formula; method; remark; harmonic free energy of adsorption at 10 Pa and 200 °C [eV]; harmonic free energy of adsorption at 10 Pa and 300 °C [eV]; harmonic free energy of adsorption at 10 Pa and 400 °C [eV]
TaI4 on Si-terminated TaSi2(10-12); RPBE//rev-vdW-DF2; the same calculation in rev-vdW-DF2 missed its lab check on binding energies; -0.49; -0.20; 0.09